Calculated properties

* ZnAs (#61), ε_[010] = +2.4%, uniaxial: PET-OMat-S (machine-learned potential) energy relative to the unstrained cell 3.764 meV/atom, uniaxial stress, positive in tension 2.422 GPa
* W3S4Se2, sheet, +1.5% biaxial strain in its plane: MACE-MPA-0 (machine-learned potential) energy relative to the unstrained cell 6.020 meV/atom, mean in-plane stress, positive in tension 2.060 N/m
* rhombohedral zinc hafnium tin oxide Zn2HfSnO6 (#146), +1% biaxial strain in the (0001) plane: PBE energy relative to the unstrained cell 2.392 meV/atom, mean in-plane stress, positive in tension 3.180 GPa
* AuLiF$_6$ (#148), biaxially strained by -0.8% in the (0001) plane: LDA energy relative to the unstrained cell 0.348 meV/atom, mean in-plane stress, positive in tension -0.667 GPa